{"compound": "gas-phase dissociative electron attachment e⁻ + SeMe(CF3) → SeMe + CF3⁻", "method": "PBE0-D3(BJ)//ωB97X-D3(BJ)", "remark": "not checked against measurements", "thermochemical threshold at 0 K [eV]": 1.15}
{"compound": "the gas-phase dissociative electron attachment e⁻ + SbH2(tBu) → SbH2 + tBu⁻", "method": "B2GP-PLYP-D3(BJ)//ωB97X-D3(BJ)", "remark": "not checked against measurements", "thermochemical threshold at 0 K [eV]": 2.19}
{"compound": "gas-phase dissociative electron attachment e⁻ + Ru(EtCp)Et → Ru(EtCp)⁻ + C2H5", "method": "B2GP-PLYP-D3(BJ)//ωB97X-D3(BJ)", "remark": "not checked against measurements; a ground state's spin is unsure", "thermochemical threshold at 0 K [eV]": 2.75}
{"compound": "gas-phase dissociative electron attachment e⁻ + BCl2(OtBu) → BCl2⁻ + OtBu", "method": "r²SCAN-D4//ωB97X-D3(BJ)", "remark": "not checked against measurements", "thermochemical threshold at 0 K [eV]": 4.37}
{"compound": "dissociative electron attachment to gas-phase GeH2(OH) forming OH⁻ and GeH2", "method": "B2GP-PLYP-D3(BJ)//ωB97X-D3(BJ)", "remark": "not checked against measurements", "thermochemical threshold at 0 K [eV]": 1.45}
{"compound": "gas-phase dissociative electron attachment e⁻ + GeEt3Cl → GeEt3⁻ + Cl", "method": "r²SCAN-D4//ωB97X-D3(BJ)", "remark": "not checked against measurements", "thermochemical threshold at 0 K [eV]": 3.23}
{"compound": "gas-phase dissociative electron attachment e⁻ + Mg(OH)(OMe) → Mg(OH)⁻ + OCH3", "method": "CCSD(T)//ωB97X-D3(BJ)", "remark": "not checked against measurements", "thermochemical threshold at 0 K [eV]": 3.01}
{"compound": "the gas-phase ion-pair formation e⁻ + TaCl4(OSiH3) → TaCl4⁺ + SiH3O⁻ + e⁻", "method": "B2GP-PLYP-D3(BJ)//ωB97X-D3(BJ)", "remark": "not checked against measurements", "thermochemical threshold at 0 K [eV]": 8.77}